{"formula": "4H-SiC", "sg": "P63mc", "case": "interstitial Rh, 4H polytype, charge +1, spin 1, about C3v symmetry, nucleus: Rh with 6 Si at 2.17 to 2.58 Å and 6 C at 2.18 to 2.33 Å, part of the defect and with the most spin", "xc": "PBEsol on HSE06 geometries", "remark": "the ground state is unsure", "site spin magnetisation (Voronoi-cell integration) [electrons]": 0.905}
{"formula": "m-HfO2", "case": "C_O–S_O pair, charge -1, spin 1/2, on the O site with 4 Hf at a mean 2.20 Å and the O site with 3 Hf at a mean 2.08 Å, about C1 symmetry, nucleus: Hf with 6 O at 2.09 to 2.21 Å and 1 S at 2.42 Å, 4.55 Å from the atom with the most spin", "xc": "r2SCAN on HSE06 geometries", "remark": "this charge is never the stable one", "site spin magnetisation (Voronoi-cell integration) [electrons]": 0.040}